Computed values

LAK predicts that Mn2FeHf3Sb6 in P-31m (remark: doubtful: it includes the strain energy of another functional's geometry) has an excess enthalpy over a mechanical mixture of P-3m1 MnHfSb2 and P-3m1 FeHfSb2 of -40.56 meV per atom.